First-principles data

crystal  symmetry  method  fully spin-polarised energy range at the top of the valence band [eV]  energy of the other spin channel's band edge above the conduction band minimum [eV]
K2EuMgSb2  Pmc2_1, No. 26  r2SCAN+rVV10  0.96  0.06